Simulation summary

Formula	Symmetry	Method	Result
ordered Na₂AgAs₀.₅P₀.₅	Amm2	hybrid DFT (HSE06)	computed band gap E_g 1.3 eV
Ca3Zn9Ga2	Immm	DFT (r2SCAN)	g(E_F) 0.34 per eV per atom